Simulation summary

Y2AuB2 in Cmmm, orthorhombic; r²SCAN; computed electronic band gap 0.00 eV
C13H22N2O2 in P-1, triclinic; HSE06; computed electronic band gap 6.07 eV
ordered InSb0.25As0.75 in P-43m, cubic; GW (G₀W₀@HSE06); computed electronic band gap 0.20 eV
LaBO3 in P-1, triclinic; r²SCAN; computed electronic band gap 5.31 eV
C2H13NO12Se2U in P-1, triclinic; HSE06; computed electronic band gap 4.75 eV
Mn2Zn in I4/mmm, tetragonal; r²SCAN; computed electronic band gap 0.00 eV
Rb2LiDyCl6 in P21/c, monoclinic; HSE06 (remark: 4f levels left out); computed electronic band gap 6.55 eV
Sc6SiTe3Se2 in C2/m, monoclinic; HSE06; computed electronic band gap 0.00 eV
K2NbI4Br2 in C2/m, monoclinic; HSE06; computed electronic band gap 1.46 eV
Ca4Pu3RuN8 in R-3m, rhombohedral; HSE06; computed electronic band gap 0.00 eV
NaIn2TiBr6 in P-1, triclinic; HSE06; computed electronic band gap 2.26 eV
Ba3In2MoO9 in P-3m1, trigonal; HSE06; computed electronic band gap 3.01 eV